Within vdW-DF-C09, MoRu3Co2 (P-6m2) is found to have a N(E) within ~0.2 eV of EF of 1.131 states/eV per atom, a spin polarization near EF of 1.72 % and a highest spin magnetic moment among all atomic sites of 0.943 Bohr magnetons.
MgCdHgS3 (C222_1) was studied in PET-OMat-S (machine-learned potential), where its aggregate shear-wave velocity VS equals 1.950 km/s and its Debye temperature from elastic constants equals 222.1 K.
TaNbCo3Ni3 (Amm2) was studied in r2SCAN meta-GGA, where its calculated band gap Eg equals 0.0 eV.
Sr2Au3AlGe4 (P-4m2) was studied in LAK, where its calculated band gap Eg equals 0.0 eV.